Within SevenNet-0 (machine-learned potential), CeCoNiAs2 [P4/nmm] (-2.4% uniaxial strain along [110]) is found to have a volume per atom of 16 Å3/atom.

trigonal HgZn3S4 [#156] (+2% biaxial strain in the (0001) plane) was studied in DFT (LDA) (remark: doubtful), where its average high-frequency dielectric constant equals 7.428 and its orientationally averaged refractive index in the long-wavelength limit equals 2.725.